## ordered Ga0.75Al0.25P (space group P-43m), Pd dopant on a Ga site (Pd_Ga), an ordered alloy
r²SCAN results
remark: this charge state isn't settled
shortest Pd–P separation, defect charge +1: 2.31 angstrom
Δr(Pd) from the lattice site, q = +1: 0.23 angstrom
shortest Pd–P separation, defect charge 0: 2.37 angstrom
Δr(Pd) from the lattice site, q = 0: 0.01 angstrom
shortest Pd–P separation, defect charge -1: 2.35 angstrom
Δr(Pd) from the lattice site, q = -1: 0.15 angstrom

## ordered Ga0.25Al0.75P (space group P-43m), Pd dopant on an Al site (Pd_Al), an ordered alloy
DD-RSH-CAM results
shortest Pd–P separation, defect charge +2: 2.34 angstrom
Δr(Pd) from the lattice site, q = +2: 0.07 angstrom
shortest Pd–P separation, defect charge +1: 2.33 angstrom
Δr(Pd) from the lattice site, q = +1: 0.18 angstrom
shortest Pd–P separation, defect charge -1: 2.37 angstrom
Δr(Pd) from the lattice site, q = -1: 0.13 angstrom